Simulation summary

Task: estimate the PET-MAD-S 1.6 (machine-learned potential) result for GeSi9C2 in P3m1 (+1.5% biaxial strain in the (0001) plane).
Answer: elastic strain energy 4.610 meV/atom and average in-plane stress (σxx + σyy)/2 (tensile > 0) 2.841 GPa

Task: estimate the PBE+D4 result for KLi6BiO6 in R-3m (+1.5% uniaxial strain along [1-100], other dimensions held).
Answer: conduction-band effective mass 0.49 m_0

Task: estimate the DFT-PBE result for LaScAl₂O₆ in R32.
Answer: calculated band gap 3.72 eV

Task: estimate the DFT-PBE result for Cu2H in C2/m.
Answer: theoretical density 7.999 g/cc, nearest-neighbor distance averaged over all atoms 1.908 Å, unit-cell edge length a 4.571 Å, lattice constant b 2.648 Å, c-axis lattice parameter 4.642 Å and β (conventional cell) 108.8 °

Task: estimate the TPSS result for ordered W₀.₇₅Mo₀.₂₅ in P2/m (under uniaxial strain of -1.5% in the [100] direction).
Answer: density of states N(E) averaged over approximately EF ± 0.2 eV 0.485 states/eV per atom

Q: What does r2SCAN+D3(BJ) give for YOBiS₂ in P4/nmm?
A: The frequency of the lowest Γ-point optical mode (negative values denote imaginary frequencies) is 30.28 1/cm.

Q: What does MACE-MPA-0 (machine-learned potential) give for Ag₃Cu₂NiSn₂ in R3m?
A: The cell volume per atom is 16.8 Å^3/atom.

Q: What does DFT (LDA) give for ScAl3N4 in P-43m?
A: The calculated band gap is 3.17 eV.

Q: What does revPBE give for a sheet of VS2?
A: The frequency of the lowest Γ-point optical mode (negative values denote imaginary frequencies) is 199.2 1/cm.

Task: estimate the DFT-PBEsol result for ordered Sn₀.₅GeSi₁.₅N₄ in Pm (at 10 GPa).
Answer: conduction-band effective mass 0.41 m_0

Q: What does DFT-PBE give for In4NP3 in R3m (-1% uniaxial strain along [1-100])?
A: The mean lateral strain ε_lat is 0.304 %.

Task: estimate the DFT-PBE result for La₂O₃ in P3̄m1 (+2.4% (101̄0) biaxial strain).
Answer: elastic strain energy 6.535 meV/atom and average in-plane stress (σxx + σyy)/2 (tensile > 0) 2.527 GPa

Task: estimate the MACE-MPA-0 (machine-learned potential) result for ordered In₀.₇₅Ga₀.₂₅P in Amm2 (C2 atomic arrangement).
Answer: E_f -0.26 eV/atom

Task: estimate the PBE+U result for GdHfMn₄ in P6₃/mmc.
Answer: maximum local spin moment 7.030 Bohr magnetons

Q: What does DFT-PBEsol give for Na₂MnCoAs₂ in P4̄m2 (+0.8% (110) biaxial strain) (remark: doubtful)?
A: The unit-cell edge length a is 3.897 Å, the c-axis lattice parameter is 7.045 Å, the theoretical density is 4.808 g/cc, the nearest-neighbor distance averaged over all atoms is 2.568 Å, the shortest Mn–neighbor distance in the first coordination shell is 2.375 Å and the maximum distance from Mn to its first-shell neighbors is 2.375 Å.

Q: What does DFT-PBE give for α-AlF₃ in R3̄c (at 4 GPa)?
A: The unit-cell edge length a is 4.815 Å, the c-axis lattice parameter is 12.57 Å, the theoretical density is 3.313 g/cc, the nearest-neighbor distance averaged over all atoms is 1.812 Å, the shortest Al–neighbor distance in the first coordination shell is 1.812 Å and the maximum distance from Al to its first-shell neighbors is 1.812 Å.
In experiments on AlF3 (hexagonal, R-3c) at ambient pressure, a = 4.92 Å. In experiments on AlF3 (trigonal, R-3c) at ambient pressure, the density is 3.1 g/cm³.